DFT results

LDA run on Sr-doped m-HfO2 (P21/c), 3.12 cat% Sr, with 1.56% compensating O vacancies, clamped to the polar phase's (111) plane at +1% biaxial strain, in its own lowest orientation, one quasi-random Hf31SrO63 cell (remark: not checked against measurements) finished: relative energy with respect to the ferroelectric Pca2_1 film = 28.5 meV per formula unit
HSE06-D3(BJ)//r2SCAN+rVV10 with a CCSD(T) cluster correction run on α-cristobalite SiO2(101) with a single-silanol density of 4.9 nm⁻², reaction O-SiH2(NEt2)* + H → O-SiH2(NEtCHMe)* + H2 (hydrogen abstraction by a radical; following O-H* + SiH2(NEt2)2 → O-SiH2(NEt2)* + HNEt2; the grafted Si is bonded to one O of the surface), 1.63 nm² cell (remark: not checked against measurements) finished: E(TS) − E(adsorbed reactants) = 0.16 eV, TS energy relative to isolated reactants = 0.31 eV, transition-state energy relative to the adsorbed products = 0.72 eV, overall energy barrier including desorption (largest rise from any state to a subsequent one) = 0.31 eV